DFT results

Calculations on the gas-phase dissociative electron attachment e⁻ + ZrCpMe2 → ZrMe2 + Cp⁻ with B2GP-PLYP-D3(BJ)//ωB97X-D3(BJ) (remark: not checked against measurements; a ground state's spin is unsure) yield a reaction threshold energy from thermochemistry at 0 K of 2.90 eV.